DFT results

Calculations on a K substitutional on Zn in wurtzite zinc oxide (charge -1) with hybrid DFT (HSE06) yield a potassium–oxygen distance for the 3 closest oxygen neighbors of 2.38 Å, a K–O stretching force constant for the 3 nearest O neighbors of 4.6 eV/Å², an interatomic distance r(K–O) to the 4th closest O atom of 2.44 Å and a k_stretch(K–O) for the 4th nearest O of 3.7 eV/Å².